Compound & Case & Functional & Remark & H-H distance at the transition state (a bond that the reaction forms) [Å] & Si-H distance at the transition state (a bond that the reaction breaks, shorter of two) [Å] & Si-H distance at the transition state (a bond that the reaction breaks, longer of two) [Å] & Lower bound on the transition state's imaginary frequency [cm-1] \\
\hline
otherwise clean Si(001)-2×1 & reaction SiH2* → Si* + H2(g) (elimination from an adsorbed fragment; the group's H leaves with one of its own H atoms) bridging neighbouring atoms of two dimers in one row (Si and Si), 2.36 nm² cell & r2SCAN+rVV10 & the reference surface relaxed to a lower form & 1.07 & 1.59 & 1.64 & 962 \\